Calculated properties

Cs2CaI3Cl (Immm) by PBEsol (remark: doubtful) => hole effective mass mh* harmonically averaged over directions 1.413 mₑ
silver tetracyanoborate (AgBC4N4) (P-43m) by MVS (remark: doubtful) => hole effective mass mh* harmonically averaged over directions 5.416 mₑ
As4TeS5 (Cm) by MGGAC => hole effective mass mh* harmonically averaged over directions 0.511 mₑ
Sr2Pb4O4BrCl3 (P1) by r2SCAN+rVV10 => hole effective mass mh* harmonically averaged over directions 2.675 mₑ, ΔH_mix relative to SrPb2O2Cl2 (C2/m) and SrPb2O2Br2 (C2/m) 0.832 meV/atom
Ba3WO6 (R-3) by PBEsol (remark: doubtful) => hole effective mass mh* harmonically averaged over directions 3.902 mₑ
AlZn2NaSeS3 (Cm) by PBEsol (remark: doubtful) => hole effective mass mh* harmonically averaged over directions 1.016 mₑ
In2Sb4Te9 (Cm), 2D sheet, 2-layer stack by rev-vdW-DF2 (remark: doubtful: the gap is so narrow that the bands may be inverted) => hole effective mass mh* harmonically averaged over directions 0.286 mₑ
Sn2FeLiO6 (R3) by MS-B86bl => hole effective mass mh* harmonically averaged over directions 1.914 mₑ, largest single-site spin moment (m_max) 4.084 μB